DFT results

## W5Ta (space group No. 65)
DFT-r2SCAN results
electronic DOS in a window of about ±0.2 eV centered on the Fermi energy: 0.341 states/eV per atom

## BeCd2ZnSe4 (space group R3m), on the lattice of BeCd2ZnS4
HISS results
computed min. direct gap: 2.624 eV

## CaRu2BGe2 (space group P4/mmm)
vdW-DF-C09 results
electronic DOS in a window of about ±0.2 eV centered on the Fermi energy: 0.358 states/eV per atom

## OsSb4 (space group C2221)
TASK results
remark: doubtful
directionally averaged hole effective mass (harmonic mean): 0.621 m0

## silicon phosphide (SiP) (space group No. 164), +1% biaxial strain in the (0001) plane
DFT (LDA) results
strain energy: 1.674 meV per atom
average in-plane stress (tensile positive): 1.564 GPa

## molybdenum diarsenide (MoAs2) (space group No. 12), -1.6% biaxial strain in the (001) plane
HISS results
computed bandgap: 0.00 eV
expt.: unstrained MoAs2 (C2/m): band gap 0 eV (a metal, no gap)

## Zn5BeSe6 (space group No. 156)
DFT-HSE06 results
computed bandgap: 2.64 eV

## PtLaGe3 (space group No. 107)
DFT-PBEsol results
electronic DOS in a window of about ±0.2 eV centered on the Fermi energy: 0.277 states/eV per atom